Within r2SCAN+rVV10, Sb4Se3Te3 in C2/m is found to have a lattice constant a of 20.21 Å, a length of lattice vector b of 4.158 Å, a unit-cell parameter c of 7.198 Å and an interaxial angle β in the conventional cell of 96.37 °.

Within r2SCAN+D3(BJ), a sheet of Sb6Se2Te7 in C2/m (2 layers) is found to have a calculated min. direct gap of 0.619 eV.

Within PET-OMat-S (machine-learned potential), a (110)-oriented surface of zinc-blende SiGe (7.9 Å thick hydrogen-passivated film) is found to have a γ (relative to bulk and molecular H2) of 0.158 J m⁻².

In experiments on Al2O3 (phase not stated), the electron affinity is 1.92 eV. The (001) surface of θ-Al2O3 in C2/m (21.9 Å film) was studied in PBE+rVV10L, where its E_vac − E_CBM equals 3.73 eV.

Within DFT (PBEsol), Sb-site S (S_Sb) (site 1 of 2) in In3PSb2 in P3m1 (1 out of 8) is found to have an energy of substitution of -0.43 eV.

Within DFT (PBEsol), a neutral S vacancy (V_S) (next to 2 Hf and 1 Zr) in a sheet of HfZrS4 (simulation box of 36 atoms) (remark: doubtful) is found to have a net magnetic moment of the simulation cell (spin only) of 0.487 Bohr magnetons and a largest local magnetic moment (spin contribution) of 0.053 Bohr magnetons.

Within PBEsol+U, a (0001)-oriented surface of rhombohedral V2O3 (film 9.5 angstroms in thickness) is found to have a magnetic moment of 0.80 μB per atom.

A neutral Ti antisite on the Sr site (Ti_Sr) in Sr2TiRuO6 in I4/m (30-atom cell, chemical potentials of the pure elements) was studied in DFT (PBE), where its defect formation energy equals 1.31 eV.